NiIrGe (Pnma) / r2SCAN meta-GGA / total magnetic moment per atom 0.12 μB/atom
Sc5Co2Ag (No. 140) / r2SCAN meta-GGA / total magnetic moment per atom 0.03 μB/atom
Li3Tc2O6 (C2/m) / r2SCAN meta-GGA / total magnetic moment per atom 0.00 μB/atom
Sr2RhBiN (P4/mmm) / r2SCAN+rVV10 / total magnetic moment per atom 0.00 μB/atom
FeTa2Se4 (No. 12) / r2SCAN meta-GGA / total magnetic moment per atom 0.00 μB/atom
Ni6Pt5Ga (Immm) / r2SCAN meta-GGA / total magnetic moment per atom 0.51 μB/atom
Mg2CoPt9 (No. 123) / r2SCAN meta-GGA / total magnetic moment per atom 0.00 μB/atom
Fr2Cu3CoF12 (No. 12) / r2SCAN+U / total magnetic moment per atom 0.11 μB/atom
Ce3MnGaS7 (No. 173) / r2SCAN meta-GGA / total magnetic moment per atom 0.00 μB/atom
La3GeSi (No. 59) / r2SCAN meta-GGA / total magnetic moment per atom 0.19 μB/atom
Na3Li3CoCl8 (No. 166) / r2SCAN+U / total magnetic moment per atom 0.00 μB/atom
CaBiMn2O6 (Pmn21) / r2SCAN+U / total magnetic moment per atom 0.70 μB/atom
CoRhSe4 (No. 10) / r2SCAN+rVV10 / total magnetic moment per atom 0.00 μB/atom
botallackite (dicopper chloride trihydroxide) / r2SCAN+U+rVV10 / total magnetic moment per atom 0.00 μB/atom
Ce2PH4 (No. 166) / r2SCAN meta-GGA / total magnetic moment per atom 0.00 μB/atom
dichromium boride (No. 62) / r2SCAN meta-GGA / total magnetic moment per atom 0.00 μB/atom
CaIrPt (No. 74) / r2SCAN meta-GGA / total magnetic moment per atom 0.04 μB/atom
Na4Y3TiS8 (No. 166) / r2SCAN meta-GGA / total magnetic moment per atom 0.00 μB/atom
RbLiNpTe3 (No. 63) / r2SCAN+rVV10 / total magnetic moment per atom 0.00 μB/atom
SrY3V4O16 (No. 115) / r2SCAN meta-GGA / total magnetic moment per atom 0.04 μB/atom
SrY2Ni9 (No. 166) / r2SCAN meta-GGA / total magnetic moment per atom 0.19 μB/atom
Na2VBr4 (No. 65) / r2SCAN+U+rVV10 / total magnetic moment per atom 0.43 μB/atom
MnFeRhGe (No. 31) / r2SCAN meta-GGA / total magnetic moment per atom 0.00 μB/atom
Fe2GaCl8 (No. 8) / r2SCAN+U+rVV10 / total magnetic moment per atom 0.82 μB/atom